Relaxed structures from a DFT study of the etch step *SH + *SH → *S + H2S(g) (H2S forming from SH and a neighbouring SH; once the site has reacted with 2 HBr) on bare zinc-blende ZnS(110)

They can include metastable forms and reference structures, such as a clean host or a free molecule. Learned potentials proposed many of the starting structures, and made any amorphous part.

A slab (BrHS30Zn30), relaxed in r2SCAN+rVV10 with the first 24 atoms held:
62
Lattice="11.3905 0 0 0 10.7391 0 0 0 22.5" pbc="T T F"
S 1.898 3.935 6
S 5.695 3.935 6.001
S 9.492 3.935 6
S 1.898 9.304 6
S 5.695 9.304 6.001
S 9.492 9.304 6
Zn 0 5.002 6.551
Zn 3.797 5.002 6.551
Zn 7.594 5.002 6.551
Zn 0 10.372 6.551
Zn 3.797 10.372 6.551
Zn 7.594 10.372 6.551
S 0 1.351 8.039
S 3.797 1.351 8.039
S 7.594 1.351 8.039
Zn 1.899 2.705 7.959
Zn 5.695 2.704 7.959
Zn 9.492 2.705 7.959
S 0 6.721 8.039
S 3.797 6.72 8.039
S 7.594 6.72 8.039
Zn 1.899 8.074 7.959
Zn 5.695 8.073 7.959
Zn 9.492 8.074 7.959
Zn 11.382 0.005 9.935
S 1.896 4.013 9.934
S 5.699 4.031 9.906
S 9.492 4.012 9.919
Zn 3.785 5.377 9.928
Zn 11.385 5.38 9.944
S 1.888 9.374 9.927
S 5.697 9.362 9.941
S 9.499 9.362 9.934
Zn 3.796 10.717 9.923
Zn 7.601 10.718 9.926
Zn 7.616 5.393 9.972
Zn 5.708 2.614 11.739
S 7.608 1.333 11.826
S 3.777 1.356 11.809
S 11.367 1.375 11.811
S 3.801 6.76 11.804
Zn 1.875 2.706 11.893
Zn 9.461 2.76 11.903
S -0.001 6.701 11.856
S 7.606 6.683 11.882
Zn 1.872 8.088 11.904
Zn 5.755 8.077 11.943
Zn 9.475 8.066 11.916
Zn 3.639 5.086 13.281
Zn 7.601 10.348 13.332
Zn 3.788 10.366 13.29
Zn 11.377 10.398 13.297
Zn 11.371 4.981 13.36
S 5.722 4.123 13.572
S 1.885 9.325 13.85
S 1.891 3.896 13.896
S 9.498 3.894 13.88
Zn 7.867 5.487 13.901
S 5.678 9.334 13.875
S 9.508 9.309 13.864
H 5.536 3.327 14.64
Br 7.405 6.595 15.853

A slab (Br2H2S30Zn30), relaxed in r2SCAN+rVV10 with the first 24 atoms held:
64
Lattice="11.3905 0 0 0 10.7391 0 0 0 22.5" pbc="T T F"
S 1.898 3.935 6
S 5.695 3.935 6.001
S 9.492 3.935 6
S 1.898 9.304 6
S 5.695 9.304 6.001
S 9.492 9.304 6
Zn 0 5.002 6.551
Zn 3.797 5.002 6.551
Zn 7.594 5.002 6.551
Zn 0 10.372 6.551
Zn 3.797 10.372 6.551
Zn 7.594 10.372 6.551
S 0 1.351 8.039
S 3.797 1.351 8.039
S 7.594 1.351 8.039
Zn 1.899 2.705 7.959
Zn 5.695 2.704 7.959
Zn 9.492 2.705 7.959
S 0 6.721 8.039
S 3.797 6.72 8.039
S 7.594 6.72 8.039
Zn 1.899 8.074 7.959
Zn 5.695 8.073 7.959
Zn 9.492 8.074 7.959
S 1.902 4 9.945
S 5.687 4.027 9.917
S 9.488 4.03 9.899
Zn 0.016 5.374 9.926
Zn 3.773 5.389 9.937
S 1.897 9.386 9.913
S 5.698 9.373 9.935
S 9.498 9.369 9.918
Zn 3.795 10.732 9.938
Zn 7.603 10.721 9.936
Zn 0.001 0.002 9.955
Zn 7.593 5.391 9.972
Zn 5.71 2.587 11.733
Zn 9.518 2.63 11.747
S 3.782 1.34 11.846
S 11.389 1.316 11.842
S 0.011 6.742 11.8
S 3.773 6.803 11.792
S 7.611 1.311 11.866
Zn 1.861 2.671 11.903
S 7.601 6.697 11.882
Zn 5.734 8.104 11.933
Zn 9.488 8.113 11.909
Zn 1.841 8.196 11.938
Zn 0.15 5.077 13.294
Zn 3.633 5.131 13.256
Zn 7.618 10.301 13.394
Zn 3.746 10.35 13.365
S 5.712 4.132 13.566
S 9.512 4.073 13.625
Zn 11.302 10.695 13.81
S 1.928 3.9 13.912
Zn 7.665 5.608 13.928
S 9.504 9.247 13.859
S 5.664 9.318 13.885
S 1.825 9.365 13.885
H 9.887 3.11 14.595
H 5.525 3.393 14.675
Br 10.908 1.531 15.578
Br 7.479 6.425 16.031

A slab (Br2H2S30Zn30), relaxed in r2SCAN+rVV10 with the first 24 atoms held:
64
Lattice="11.3905 0 0 0 10.7391 0 0 0 22.5" pbc="T T F"
S 1.898 3.935 6
S 5.695 3.935 6.001
S 9.492 3.935 6
S 1.898 9.304 6
S 5.695 9.304 6.001
S 9.492 9.304 6
Zn 0 5.002 6.551
Zn 3.797 5.002 6.551
Zn 7.594 5.002 6.551
Zn 0 10.372 6.551
Zn 3.797 10.372 6.551
Zn 7.594 10.372 6.551
S 0 1.351 8.039
S 3.797 1.351 8.039
S 7.594 1.351 8.039
Zn 1.899 2.705 7.959
Zn 5.695 2.704 7.959
Zn 9.492 2.705 7.959
S 0 6.721 8.039
S 3.797 6.72 8.039
S 7.594 6.72 8.039
Zn 1.899 8.074 7.959
Zn 5.695 8.073 7.959
Zn 9.492 8.074 7.959
S 1.901 4.041 9.901
S 5.699 4.031 9.911
S 9.488 4.014 9.921
Zn 11.371 5.386 9.936
S 1.896 9.367 9.934
S 5.702 9.357 9.94
S 9.485 9.371 9.924
Zn 3.807 10.707 9.92
Zn 7.589 10.731 9.931
Zn 11.382 10.72 9.92
Zn 3.809 5.401 9.976
Zn 7.608 5.399 9.974
Zn 1.893 2.608 11.714
S 3.801 1.335 11.824
S 7.587 1.346 11.83
S 11.357 1.368 11.788
Zn 5.696 2.664 11.779
S 11.386 6.753 11.821
Zn 9.449 2.749 11.892
S 3.809 6.72 11.879
S 7.605 6.684 11.879
Zn 1.928 8.092 11.933
Zn 5.731 8.067 11.941
Zn 9.446 8.091 11.911
Zn 11.2 5.086 13.316
Zn 3.799 10.334 13.315
Zn 7.591 10.355 13.331
Zn 11.378 10.391 13.276
S 1.914 4.114 13.549
S 5.721 4.147 13.612
S 9.485 3.852 13.894
Zn 7.816 5.448 13.891
Zn 3.868 5.609 13.918
S 1.874 9.344 13.865
S 5.693 9.315 13.885
S 9.505 9.328 13.855
H 1.759 3.358 14.651
H 5.705 3.384 14.719
Br 7.638 6.646 15.829
Br 3.456 6.45 15.981

A slab (Br2H2S30Zn30), relaxed in r2SCAN+rVV10 with the first 24 atoms held:
64
Lattice="11.3905 0 0 0 10.7391 0 0 0 22.5" pbc="T T F"
S 1.898 3.935 6
S 5.695 3.935 6.001
S 9.492 3.935 6
S 1.898 9.304 6
S 5.695 9.304 6.001
S 9.492 9.304 6
Zn 0 5.002 6.551
Zn 3.797 5.002 6.551
Zn 7.594 5.002 6.551
Zn 0 10.372 6.551
Zn 3.797 10.372 6.551
Zn 7.594 10.372 6.551
S 0 1.351 8.039
S 3.797 1.351 8.039
S 7.594 1.351 8.039
Zn 1.899 2.705 7.959
Zn 5.695 2.704 7.959
Zn 9.492 2.705 7.959
S 0 6.721 8.039
S 3.797 6.72 8.039
S 7.594 6.72 8.039
Zn 1.899 8.074 7.959
Zn 5.695 8.073 7.959
Zn 9.492 8.074 7.959
Zn 0 0 9.942
Zn 3.797 0 9.942
S 1.898 4.009 9.949
S 5.692 4.03 9.904
S 9.495 4.03 9.903
Zn 0.011 5.39 9.941
Zn 3.786 5.389 9.941
S 1.898 9.38 9.926
S 5.683 9.368 9.922
S 9.504 9.368 9.922
Zn 7.593 10.707 9.936
Zn 7.593 5.391 9.965
Zn 5.756 2.599 11.728
Zn 9.432 2.599 11.727
S 7.594 1.263 11.834
S 3.801 1.352 11.848
S 11.385 1.352 11.848
S 7.594 6.728 11.848
S 3.812 6.752 11.829
S 11.376 6.752 11.829
Zn 1.898 2.683 11.894
Zn 1.898 8.109 11.909
Zn 5.759 8.16 11.947
Zn 9.429 8.16 11.947
Zn 0.146 5.084 13.32
Zn 3.65 5.084 13.32
Zn 3.831 10.356 13.36
Zn 11.356 10.355 13.36
S 5.729 4.117 13.568
S 9.458 4.117 13.568
S 1.898 3.876 13.933
Zn 7.594 5.638 13.88
S 1.899 9.324 13.859
S 5.712 9.317 13.891
S 9.475 9.317 13.891
Zn 7.594 10.666 13.859
H 5.796 3.272 14.631
H 9.391 3.272 14.631
Br 7.594 1.629 15.53
Br 7.594 6.46 15.989

A slab (Br2S29Zn30), relaxed in r2SCAN+rVV10 with the first 24 atoms held:
61
Lattice="11.3905 0 0 0 10.7391 0 0 0 22.5" pbc="T T F"
S 1.898 3.935 6
S 5.695 3.935 6.001
S 9.492 3.935 6
S 1.898 9.304 6
S 5.695 9.304 6.001
S 9.492 9.304 6
Zn 0 5.002 6.55
Zn 3.797 5.002 6.551
Zn 7.594 5.002 6.551
Zn 0 10.372 6.551
Zn 3.797 10.372 6.551
Zn 7.594 10.372 6.551
S 0 1.351 8.039
S 3.797 1.351 8.039
S 7.594 1.351 8.039
Zn 1.899 2.704 7.959
Zn 5.695 2.704 7.959
Zn 9.492 2.704 7.959
S 0 6.721 8.039
S 3.797 6.72 8.039
S 7.594 6.72 8.039
Zn 1.899 8.074 7.959
Zn 5.695 8.073 7.959
Zn 9.492 8.074 7.959
Zn 3.804 0.004 9.935
S 1.901 4.017 9.931
S 5.693 4.016 9.917
S 9.488 4.036 9.909
Zn 0.013 5.38 9.932
Zn 3.802 5.387 9.946
S 1.91 9.367 9.929
S 5.688 9.364 9.93
S 9.491 9.36 9.943
Zn 0.006 10.711 9.918
Zn 7.585 10.717 9.926
Zn 7.568 5.393 9.972
Zn 9.486 2.586 11.699
S 7.578 1.334 11.822
S 0.033 1.354 11.795
S 3.827 1.376 11.808
S 11.372 6.752 11.821
Zn 1.931 2.707 11.886
Zn 5.73 2.767 11.9
S 3.794 6.707 11.858
S 7.578 6.692 11.873
Zn 1.914 8.088 11.914
Zn 5.709 8.077 11.915
Zn 9.426 8.087 11.955
Zn 0.193 5.09 13.289
Zn 0.006 10.388 13.302
Zn 3.807 10.403 13.3
Zn 7.59 10.363 13.347
Zn 3.824 4.98 13.352
Br 9.523 3.909 13.83
S 1.929 3.882 13.894
S 5.7 3.902 13.877
Zn 7.265 5.547 13.889
S 1.908 9.334 13.852
S 5.68 9.317 13.862
S 9.511 9.346 13.879
Br 7.801 6.645 15.816

A slab (Br2S29Zn30), relaxed in r2SCAN+rVV10 with the first 24 atoms held:
61
Lattice="11.3905 0 0 0 10.7391 0 0 0 22.5" pbc="T T F"
S 1.898 3.935 6
S 5.695 3.935 6.001
S 9.492 3.935 6
S 1.898 9.304 6
S 5.695 9.304 6.001
S 9.492 9.304 6
Zn 0 5.002 6.551
Zn 3.797 5.002 6.551
Zn 7.594 5.002 6.551
Zn 0 10.372 6.551
Zn 3.797 10.372 6.551
Zn 7.594 10.372 6.551
S 0 1.351 8.039
S 3.797 1.351 8.039
S 7.594 1.351 8.039
Zn 1.899 2.705 7.959
Zn 5.695 2.704 7.959
Zn 9.492 2.705 7.959
S 0 6.721 8.039
S 3.797 6.72 8.039
S 7.594 6.72 8.039
Zn 1.899 8.074 7.959
Zn 5.695 8.073 7.959
Zn 9.492 8.074 7.959
Zn 11.384 0.004 9.935
S 1.896 4.017 9.932
S 5.699 4.036 9.91
S 9.494 4.015 9.917
Zn 3.785 5.38 9.933
Zn 11.386 5.386 9.945
S 1.887 9.367 9.929
S 5.696 9.359 9.943
S 9.499 9.364 9.929
Zn 3.792 10.71 9.918
Zn 7.6 10.717 9.926
Zn 7.618 5.393 9.972
Zn 5.701 2.588 11.703
S 7.609 1.334 11.823
S 3.764 1.354 11.795
S 11.36 1.376 11.808
S 3.816 6.752 11.821
Zn 1.866 2.706 11.886
Zn 9.457 2.766 11.899
S 0.003 6.707 11.858
S 7.61 6.692 11.874
Zn 1.882 8.088 11.913
Zn 9.479 8.078 11.914
Zn 5.763 8.087 11.957
Zn 3.601 5.09 13.287
Zn 3.792 10.387 13.301
Zn 7.599 10.363 13.348
Zn 11.381 10.402 13.3
Zn 11.363 4.98 13.352
Br 5.663 3.91 13.831
S 1.867 3.882 13.894
S 9.487 3.9 13.877
Zn 7.925 5.547 13.889
S 1.89 9.334 13.851
S 5.677 9.346 13.879
S 9.508 9.317 13.862
Br 7.391 6.644 15.817

A slab (Br2S29Zn30), relaxed in r2SCAN+rVV10 with the first 24 atoms held:
61
Lattice="11.3905 0 0 0 10.7391 0 0 0 22.5" pbc="T T F"
S 1.898 3.935 6
S 5.695 3.935 6.001
S 9.492 3.935 6
S 1.898 9.304 6
S 5.695 9.304 6.001
S 9.492 9.304 6
Zn 0 5.002 6.551
Zn 3.797 5.002 6.551
Zn 7.594 5.002 6.551
Zn 0 10.372 6.551
Zn 3.797 10.372 6.551
Zn 7.594 10.372 6.551
S 0 1.351 8.039
S 3.797 1.351 8.039
S 7.594 1.351 8.039
Zn 1.899 2.705 7.959
Zn 5.695 2.704 7.959
Zn 9.492 2.705 7.959
S 0 6.721 8.039
S 3.797 6.72 8.039
S 7.594 6.72 8.039
Zn 1.899 8.074 7.959
Zn 5.695 8.073 7.959
Zn 9.492 8.074 7.959
S 1.908 4.031 9.931
S 5.69 4.031 9.932
S 9.494 4.048 9.887
S 1.935 9.341 9.947
S 5.658 9.341 9.947
S 9.492 9.374 9.923
Zn 0.045 10.674 9.881
Zn 7.549 10.671 9.881
Zn 3.796 0.044 9.977
Zn 0.028 5.394 9.97
Zn 3.8 5.403 9.956
Zn 7.572 5.395 9.968
Zn 9.491 2.452 11.523
S 0.09 1.341 11.716
S 7.502 1.339 11.717
S 3.798 1.447 11.869
S 3.797 6.713 11.876
S 7.634 6.7 11.885
S 11.35 6.7 11.885
Zn 1.876 8.046 11.94
Zn 5.715 8.044 11.942
Zn 9.494 8.119 11.93
Zn 1.882 2.828 11.953
Zn 5.715 2.831 11.954
Zn 0.028 10.434 13.269
Zn 3.794 10.416 13.3
Zn 7.561 10.432 13.27
Zn 3.794 5.031 13.436
Zn 7.71 5.292 13.734
Zn 11.273 5.296 13.744
Br 9.489 3.386 13.777
S 9.489 9.46 13.815
S 1.813 4.044 13.929
S 5.778 4.045 13.93
S 1.897 9.342 13.858
S 5.692 9.342 13.86
Br 9.5 6.292 15.244

A slab (Br2S29Zn30), relaxed in r2SCAN+rVV10 with the first 24 atoms held:
61
Lattice="11.3905 0 0 0 10.7391 0 0 0 22.5" pbc="T T F"
S 1.898 3.935 6
S 5.695 3.935 6.001
S 9.492 3.935 6
S 1.898 9.304 6
S 5.695 9.304 6.001
S 9.492 9.304 6
Zn 0 5.002 6.551
Zn 3.797 5.002 6.551
Zn 7.594 5.002 6.551
Zn 0 10.372 6.551
Zn 3.797 10.372 6.551
Zn 7.594 10.372 6.551
S 0 1.351 8.039
S 3.797 1.351 8.039
S 7.594 1.351 8.039
Zn 1.899 2.705 7.959
Zn 5.695 2.704 7.959
Zn 9.492 2.705 7.959
S 0 6.721 8.039
S 3.797 6.72 8.039
S 7.594 6.72 8.039
Zn 1.899 8.074 7.959
Zn 5.695 8.073 7.959
Zn 9.492 8.074 7.959
Zn 3.791 0 9.946
Zn 11.383 0.017 9.95
S 1.892 3.992 9.946
S 5.691 4.016 9.931
S 9.499 3.985 9.949
Zn 3.772 5.364 9.918
Zn 7.621 5.352 9.913
Zn 11.384 5.372 9.937
S 1.891 9.391 9.918
S 5.699 9.391 9.913
S 9.5 9.381 9.913
Zn 7.612 0.009 9.969
Zn 5.741 2.513 11.689
S 11.38 6.738 11.813
S 3.803 6.79 11.752
S 7.591 6.753 11.766
S 3.789 1.327 11.878
S 7.616 1.274 11.893
S 11.384 1.332 11.867
Zn 1.884 2.677 11.91
Zn 9.463 2.661 11.927
Zn 1.87 8.123 11.898
Zn 5.73 8.169 11.916
Zn 9.479 8.154 11.916
Zn 3.559 5.17 13.232
Zn 11.387 5.033 13.299
Zn 7.856 5.15 13.269
Zn 3.834 10.323 13.399
Zn 11.344 10.344 13.389
S 1.878 3.923 13.887
S 9.54 3.909 13.905
Br 5.682 4.056 13.86
S 5.708 9.245 13.886
S 1.889 9.299 13.87
S 9.462 9.272 13.877
Zn 7.576 10.639 13.925
Br 7.459 1.403 15.693
